DFT results

formula & symmetry & case & theory & result \\
\hline
BaZnO$_{2}$ & Cmcm & - & WC & ΔE$_{f}$ -2.2 eV per atom \\
VSn$_{2}$ & I4/mcm & - & MS1 & DOS within ~0.2 eV of E$_{F}$ 0.658 states/eV per atom \\
Fe3Ge & Pm-3m & Mg substituting for Fe, 1 in 24 & GGA-PBEsol & ΔE$_{sub}$ 0.9 eV \\
La$_{6}$P$_{5}$S & C2/m & - & r²SCAN & DOS within ~0.4 eV of E$_{F}$ 0.201 states/eV per atom \\